| crystal | space group | case | functional | remark | result |
|---|---|---|---|---|---|
| beta-silicon carbide | - | zinc dopant on a silicon site, total magnetic moment 1 μB for q = -1 and 0 μB for q = -2 | HISS | such barriers missed their lab check, and real ones can be far lower | Eb,n (classical, CC diagram, q = -1 before capture) 0.15 eV; Marcus activation energy for electron capture by the defect in charge state -1 0.22 eV; Marcus barrier for hole capture in charge state -2 0.65 eV |
| silicon-I | - | fluorine at an interstitial site next to a substitutional zinc atom, total magnetic moment 1 μB for q = 0 and 0 μB for q = -1 | HISS | from an extrapolated curve; such barriers missed their lab check, and real ones can be far lower | Eb,n (classical, CC diagram, q = 0 before capture) 0.31 eV; classical hole-capture energy barrier from the crossing of the configuration-coordinate curves, initial charge -1 0.34 eV |
| β-Ga2O3 | C2/m | Br on O's site, on the O site with 3 Ga neighbours at a mean 1.91 Å, net spin 1 μB at charge +2 and 0 μB at charge +1 | HISS | one charge is never the lowest (negative U); the carrier changes its orbital on the way; the host also self-traps holes; from an extrapolated curve; such barriers missed their lab check, and real ones can be far lower | classical hole-capture energy barrier from the crossing of the configuration-coordinate curves, initial charge +1 0.07 eV |
| monoclinic hafnium oxide | - | lutetium dopant on a hafnium site next to an indium dopant on a hafnium site, total magnetization (μB): 1 for q = -1, 0 for q = -2, metastable minimum for q = -2 | HSE06 | one charge is never the lowest (negative U); the pair isn't bound at some charges; the host also self-traps holes; from an extrapolated curve; such barriers missed their lab check, and real ones can be far lower | classical hole-capture energy barrier from the crossing of the configuration-coordinate curves, initial charge -2 0.00 eV; Marcus barrier for hole capture in charge state -2 0.00 eV |